Simulation summary

F in-diffusion saddle point at the (100)-oriented Mo surface, Γ_F = 10.1 nm⁻² (8 atoms per cell), only the most weakly bound adatom displaced, between the most stable site 0–2.15 Å deep and the most stable site 2.15–4.3 Å deep
functional: rev-vdW-DF2
height h of F above the top atoms of the bare surface: -2.61 Å
shortest F–Mo distance: 2.02 Å
nearest-neighbor F–F distance between this atom and the rest of the layer: 5.25 Å
partial charge on F from Bader analysis: -0.81 e